Computed values

Calculations on HfCoNiSi2 (#119) with DFT (PBEsol) yield a net spin moment of 0.08 μ_B/atom.
With DFT (PBE), we obtain for FeCoB (#46) a net spin moment of 0.97 μ_B/atom.
With LAK, we obtain for MnS2 (Pa-3) a net spin moment of 1.67 μ_B/atom.
With r2SCAN meta-GGA, we obtain for NiAs-type CrTe (#194) ((0001) in-plane biaxial strain of -2%) a net spin moment of 1.91 μ_B/atom. In the lab, unstrained CrTe (P63/mmc) shows a saturation moment per atom of 1.2 μB (extrapolated to 0 K).